Simulation summary

Sr$_{4}$PtO$_{6}$ (#167), T = 300 K by r2SCAN -> cubic forces at classical thermal displacements percent of harmonic 17, four phonon percent of heat carrying phonons scattering 5, tunnelling percent of conductivity 9
tetragonal HfF$_{4}$, T = 600 K by r2SCAN -> cubic forces at classical thermal displacements percent of harmonic 21, four phonon percent of heat carrying phonons scattering 9, tunnelling percent of conductivity 26
CuF$_{3}$ (#182), T = 300 K by r2SCAN -> cubic forces at classical thermal displacements percent of harmonic 18, four phonon percent of heat carrying phonons scattering 6, tunnelling percent of conductivity 1
L12 Mn3Ir (Pm-3m), at 300 K by r2SCAN (remark: These force constants put the top of the spectrum at 283 cm⁻¹, where frozen waves give 303, so the fit is doubtful) -> cubic forces at classical thermal displacements percent of harmonic 13, four phonon percent of heat carrying phonons scattering 6, tunnelling percent of conductivity 2
scheelite-type NdAsO$_{4}$, T = 300 K by r2SCAN -> cubic forces at classical thermal displacements percent of harmonic 14, four phonon percent of heat carrying phonons scattering 3, tunnelling percent of conductivity 3
MgHfN2 (I41/amd), at 300 K by r2SCAN -> cubic forces at classical thermal displacements percent of harmonic 11, four phonon percent of heat carrying phonons scattering 11, tunnelling percent of conductivity 2
BaYCuS$_{3}$ (#63), T = 600 K by r2SCAN -> cubic forces at classical thermal displacements percent of harmonic 27, four phonon percent of heat carrying phonons scattering 22, tunnelling percent of conductivity 15
wurtz-stannite Cu$_{2}$MnSiS$_{4}$, T = 600 K by r2SCAN -> cubic forces at classical thermal displacements percent of harmonic 29, four phonon percent of heat carrying phonons scattering 22, tunnelling percent of conductivity 11